Tl2HfO3 (P21/m), interstitial Ga by a hydrogen-like model (on r2SCAN+rVV10's band mass) (remark: a hydrogen-like estimate) -> donor level below the CBM (HSE06) 0.01 eV
Bi14MoO24 (P1), Sn on Bi's site by the study of a defect in HSE06 (with r2SCAN's lattice and size correction) -> donor level below the CBM (HSE06) 1.14 eV, E_A − E_VBM of the defect (HSE06) 2.77 eV, min(E_T − E_V, E_C − E_T) for the deepest defect level in HSE06 1.14 eV
MgZnO2 (No. 156), substitutional Lu impurity at the Mg site by a hydrogen-like model (on r2SCAN's band mass) (remark: a hydrogen-like estimate) -> donor level below the CBM (HSE06) 0.08 eV, min(E_T − E_V, E_C − E_T) for the deepest defect level in HSE06 0.08 eV
SrHfGeO5 (No. 15), substitutional Nb impurity at the Hf site by the study of a defect in HSE06 (with r2SCAN's lattice and size correction) -> donor level below the CBM (HSE06) 1.70 eV, E_A − E_VBM of the defect (HSE06) 5.30 eV, min(E_T − E_V, E_C − E_T) for the deepest defect level in HSE06 1.70 eV
beta-gallia (No. 12), substitutional Ni impurity at the Ga site by the study of a defect in HSE06 (with r2SCAN's lattice and size correction) -> donor level below the CBM (HSE06) 3.18 eV, E_A − E_VBM of the defect (HSE06) 1.72 eV, min(E_T − E_V, E_C − E_T) for the deepest defect level in HSE06 1.72 eV
La2SnO5 (No. 62), substitutional Sb impurity at the Sn site by the study of a defect in HSE06 (in r2SCAN's lattice) -> donor level below the CBM (HSE06) 0.94 eV, min(E_T − E_V, E_C − E_T) for the deepest defect level in HSE06 0.94 eV
Zr5Ti7O24 (No. 7), substitutional Sb impurity at the Zr site by the study of a defect in HSE06 (with r2SCAN's lattice and size correction) -> donor level below the CBM (HSE06) 1.67 eV, E_A − E_VBM of the defect (HSE06) 3.20 eV, min(E_T − E_V, E_C − E_T) for the deepest defect level in HSE06 1.67 eV
rock-salt SrO (Fm-3m), Y on Sr's site by a hydrogen-like model (on r2SCAN's band mass) (remark: a hydrogen-like estimate) -> donor level below the CBM (HSE06) 0.02 eV, min(E_T − E_V, E_C − E_T) for the deepest defect level in HSE06 0.02 eV
BaSm5Al3Si9ON20 (P1), interstitial Li by the study of a defect in HSE06 (with r2SCAN's lattice and size correction) (remark: 4f levels left out) -> donor level below the CBM (HSE06) 0.81 eV, E_A − E_VBM of the defect (HSE06) 3.23 eV, min(E_T − E_V, E_C − E_T) for the deepest defect level in HSE06 0.81 eV
Mg3HgTe4 (No. 215), interstitial Al by the study of a defect in HSE06 (in r2SCAN+rVV10's lattice) -> donor level below the CBM (HSE06) 0.18 eV, E_A − E_VBM of the defect (HSE06) 1.83 eV, min(E_T − E_V, E_C − E_T) for the deepest defect level in HSE06 0.56 eV
GaN (gallium mononitride), substitutional O impurity at the N site by a hydrogen-like model (on r2SCAN's band mass) (remark: a hydrogen-like estimate) -> donor level below the CBM (HSE06) 0.03 eV, min(E_T − E_V, E_C − E_T) for the deepest defect level in HSE06 0.03 eV
SbAsSe3 (Pnma), interstitial Sb by a hydrogen-like model (on r2SCAN+rVV10's band mass) (remark: a hydrogen-like estimate) -> donor level below the CBM (HSE06) 0.00 eV
YAl7N8 (Cm), Sr on Y's site by the study of a defect in HSE06 (with r2SCAN's lattice and size correction) -> donor level below the CBM (HSE06) 3.74 eV, E_A − E_VBM of the defect (HSE06) 1.46 eV, min(E_T − E_V, E_C − E_T) for the deepest defect level in HSE06 1.46 eV
Sc2GeO5 (No. 15), substitutional Ga impurity at the Ge site by the study of a defect in HSE06 (with r2SCAN's lattice and size correction) -> donor level below the CBM (HSE06) 5.36 eV, E_A − E_VBM of the defect (HSE06) 1.01 eV, min(E_T − E_V, E_C − E_T) for the deepest defect level in HSE06 1.01 eV
Ga7AlP8 (No. 216), substitutional Cr impurity at the Ga site by the study of a defect in HSE06 (with r2SCAN's lattice and size correction) -> donor level below the CBM (HSE06) 1.97 eV, E_A − E_VBM of the defect (HSE06) 1.08 eV, min(E_T − E_V, E_C − E_T) for the deepest defect level in HSE06 1.08 eV
ZrSnO3 (No. 148), interstitial Zn by the study of a defect in HSE06 (with r2SCAN+rVV10's lattice and size correction) -> donor level below the CBM (HSE06) 1.64 eV, E_A − E_VBM of the defect (HSE06) 2.05 eV, min(E_T − E_V, E_C − E_T) for the deepest defect level in HSE06 1.35 eV
TiS2 (titanium disulphide) (No. 166), interstitial Se by a hydrogen-like model (on r2SCAN+rVV10's band mass) (remark: a hydrogen-like estimate) -> donor level below the CBM (HSE06) 0.00 eV, min(E_T − E_V, E_C − E_T) for the deepest defect level in HSE06 0.02 eV
Bi4As2Se3 (No. 164), substitutional Br impurity at the Se site by a hydrogen-like model (on r2SCAN+rVV10's band mass) (remark: a hydrogen-like estimate) -> donor level below the CBM (HSE06) 0.00 eV, min(E_T − E_V, E_C − E_T) for the deepest defect level in HSE06 0.00 eV
Cu2GeS3 (copper germanium sulphide) (No. 44), substitutional Sn impurity at the Cu site by a hydrogen-like model (on r2SCAN's band mass) (remark: a hydrogen-like estimate) -> donor level below the CBM (HSE06) 0.02 eV, min(E_T − E_V, E_C − E_T) for the deepest defect level in HSE06 0.02 eV
SrBi2O4 (No. 12), substitutional La impurity at the Sr site by a hydrogen-like model (on r2SCAN+rVV10's band mass) (remark: a hydrogen-like estimate) -> donor level below the CBM (HSE06) 0.03 eV, min(E_T − E_V, E_C − E_T) for the deepest defect level in HSE06 0.03 eV
Al2BiP (I-42d), interstitial Zn by the study of a defect in HSE06 (with r2SCAN+rVV10's lattice and size correction) -> donor level below the CBM (HSE06) 0.66 eV, min(E_T − E_V, E_C − E_T) for the deepest defect level in HSE06 0.66 eV
Mg6Se5S (No. 12), substitutional Mo impurity at the Mg site by the study of a defect in HSE06 (with r2SCAN's lattice and size correction) -> donor level below the CBM (HSE06) 0.18 eV, min(E_T − E_V, E_C − E_T) for the deepest defect level in HSE06 0.18 eV
Ga2GeS (No. 122), substitutional Hf impurity at the Ga site by the study of a defect in HSE06 (with r2SCAN's lattice and size correction) -> donor level below the CBM (HSE06) 0.21 eV, min(E_T − E_V, E_C − E_T) for the deepest defect level in HSE06 0.21 eV
ZrTi2O6 (No. 1), interstitial Cl by the study of a defect in HSE06 (with r2SCAN's lattice and size correction) -> donor level below the CBM (HSE06) 2.06 eV, E_A − E_VBM of the defect (HSE06) 2.31 eV, min(E_T − E_V, E_C − E_T) for the deepest defect level in HSE06 2.06 eV
CsPrSe2 (No. 166), interstitial F by the study of a defect in HSE06 (with r2SCAN+rVV10's lattice and size correction) (remark: 4f levels left out) -> donor level below the CBM (HSE06) 2.09 eV, E_A − E_VBM of the defect (HSE06) 0.53 eV, min(E_T − E_V, E_C − E_T) for the deepest defect level in HSE06 0.53 eV
Er4Zr3O12 (No. 2), Er-on-Zr antisite by the study of a defect in HSE06 (with r2SCAN's lattice and size correction) (remark: 4f levels left out) -> donor level below the CBM (HSE06) 4.86 eV, E_A − E_VBM of the defect (HSE06) 1.02 eV, min(E_T − E_V, E_C − E_T) for the deepest defect level in HSE06 1.02 eV
Mg2GeO4 (magnesium orthogermanate) (No. 62), substitutional Sn impurity at the Mg site by the study of a defect in HSE06 (with r2SCAN's lattice and size correction) -> donor level below the CBM (HSE06) 1.57 eV, min(E_T − E_V, E_C − E_T) for the deepest defect level in HSE06 1.57 eV
YSc3O6 (No. 206), substitutional Mn impurity at the Y site by the study of a defect in HSE06 (with r2SCAN's lattice and size correction) -> donor level below the CBM (HSE06) 3.41 eV, E_A − E_VBM of the defect (HSE06) 2.84 eV
Sr2SBr2 (No. 164), substitutional Sb impurity at the Sr site by the study of a defect in HSE06 (with r2SCAN+rVV10's lattice and size correction) -> donor level below the CBM (HSE06) 1.62 eV, E_A − E_VBM of the defect (HSE06) 3.09 eV, min(E_T − E_V, E_C − E_T) for the deepest defect level in HSE06 1.62 eV
bixbyite In2O3 (Ia-3), V on In's site by the study of a defect in HSE06 (with r2SCAN's lattice and size correction) -> donor level below the CBM (HSE06) 0.39 eV, min(E_T − E_V, E_C − E_T) for the deepest defect level in HSE06 1.17 eV
CdSiN2 (Pna21), S on Si's site by the study of a defect in HSE06 (with r2SCAN's lattice and size correction) -> donor level below the CBM (HSE06) 0.13 eV
Cd3Te2Se (No. 9), substitutional Br impurity at the Se site by a hydrogen-like model (on r2SCAN+rVV10's band mass) (remark: a hydrogen-like estimate) -> donor level below the CBM (HSE06) 0.01 eV, min(E_T − E_V, E_C − E_T) for the deepest defect level in HSE06 0.01 eV